Computed values

Calculations on Tl2Mn2SnSe6 in C2/m, monoclinic with r2SCAN+rVV10 yield a DOS at EF with SOC of 0.34 per eV per atom.
With r2SCAN with spin–orbit coupling, we obtain for ordered Cs0.25K0.25Na0.5I in P2/m, monoclinic a r2SCAN band gap with spin-orbit coupling of 4.01 eV.